- HfY₂B₆ (space group R-3m, rhombohedral): rev-vdW-DF2 volume 11 Å³ per atom